Calculated properties

crystal; space group; case; measured; theory; remark; result
Mg2Pb2As3P; C2; -; -; evGW0; -; calculated bandgap energy 0.68 eV
Fe2Co3Ge; P-3m1; -; -; r²SCAN; -; ΔEf -0.21 eV/atom
LaNiN₃; C2/m; -; -; r²SCAN; -; ΔEf -0.58 eV/atom
Ti₆Ni₇Ga₁₆; Fm3̄m; -; -; BEEF-vdW; -; net spin moment 0.00 μB per atom
Ca3PbSe4; Pmmm; -; -; r²SCAN+U ΔSCF, scaled to measurement; -; estimated lowest 4f→5d absorption energy of Ce³⁺ 2.66 eV
MgV₄₇N₂₄(111) surface; Cm; -; -; r²SCAN; -; surface energy σ 2.80 J m⁻²
Sr₃Ga₃SbSi₂O₁₄; P321; -; -; r²SCAN; -; "shear modulus G 50 GPa; tensile modulus 131 GPa"
NaHgGe(011) surface; P2₁/c; -; -; r²SCAN; -; work function Φ 2.99 eV
nickel orthosilicate spinel; -; -; -; r²SCAN, with the LDA for the positron; -; bulk positron lifetime 123.1 ps
In4As3P; P-43m; interstitial Ni; -; r²SCAN+rVV10; -; "excess volume of the cell with one added Ni atom over the pristine cell 8.4 Å^3; Ni-induced change in net cell magnetic moment (one atom added) 0.00 Bohr magnetons"
UHfTa₂C₄; R3m; -; -; r²SCAN; -; average volume per atom 12.3 A^3/atom
zinc-blende AlAs; F-43m; -; formation enthalpy = -116.3 kJ/mol (zincblende, 300 K); r²SCAN+D4; -; ΔEf -0.61 eV/atom
K2AuI; I41/amd; -; -; r²SCAN+rVV10; -; ΔEf -0.90 eV/atom
Tl₂PbS₂; R3̄m; -; -; the study of doping limits (r²SCAN+rVV10, against HSE06's band edges); -; "lowest Fermi level attainable by p-type doping, referenced to the VBM -0.90 eV; upper limit of the Fermi level under n-type doping, measured down from the CBM 0.119 eV"
Cu₂Al₂Te₃Se; C2; element: Al; -; r²SCAN; -; mean screening shift of the Al 2p3/2 core level 0.53 eV
Sr₃NiZn₂(101) surface; Pnma; slab: large; -; BEEF-vdW, on RPBE's structures; -; "adsorption energy ΔE_H calculated with the BEEF-vdW functional -0.42 eV; adsorption energy ΔE_S calculated with the BEEF-vdW functional -3.20 eV; hydrogen adsorption energy minus sulfur adsorption energy with the BEEF-vdW functional 2.77 eV"
Sr₂PtZn; R3m; -; -; r²SCAN+rVV10; -; "shear modulus G 11 GPa; tensile modulus 29 GPa"
Dy₃GaO₆; Cmc2₁; -; -; r²SCAN; -; "hydrogenic donor ionization energy ED 46.4 meV; effective Bohr radius of a hydrogenic donor 11.5 angstrom; static permittivity εs in the screened Coulomb potential of a point charge 13.4"
Ba₄ZrTi₃O₁₂; I4mm; -; -; HSE06; -; calculated bandgap energy 3.54 eV
Sr3MoO6; R-3; (21-34) surface; -; band alignment (HSE06, as a correction to r²SCAN+rVV10); about 0.5 eV more on a face of like energy; HSE06 CBO vs. CdTe at the lowest-energy facet 2.37 eV
Bi₁₁Sc₁₂O₄₄(PO₄); C2; -; -; HSEsol; -; net spin moment 0.00 μB per atom
LaAg₅Cd₇; Imm2; -; -; r²SCAN; -; average volume per atom 20.9 A^3/atom
MnSb₃(110) surface; Im3̄; -; -; r²SCAN; -; surface energy σ 0.54 J m⁻²
Sr₁₂BiCu₁₂Sc₁₁Se₃₆; C2/m; -; -; HSE06; -; calculated bandgap energy 1.66 eV
Ni2CrTe3; P21/m; -; -; r²SCAN+rVV10; -; energy per unit area required to peel a layer from the bulk 24.9 meV Å⁻²
Tl2Mg3Cl8; C2/m; -; -; r²SCAN+U, scaled to measurement; -; Mn²⁺ emission energy (r2SCAN+U) 1.97 eV
Ag₄Al₇; C2/m; -; -; r²SCAN; -; average volume per atom 16.3 A^3/atom
K₂GeTeO₆; R3; -; -; HSE06; -; calculated bandgap energy 4.86 eV
Ho₆Ni₂Ga(011) surface; Immm; without spin polarization; -; r²SCAN; -; surface energy σ 1.22 J m⁻²
LiSc3Ru2; P-3m1; -; -; r²SCAN; -; ΔEf -0.42 eV/atom
Sc₃HfIr₄; P4/mmm; -; -; r²SCAN; -; bulk modulus 181 GPa
strontium gallate (SrGa₂O₄); Pnma; -; -; r²SCAN; -; bulk modulus 174 GPa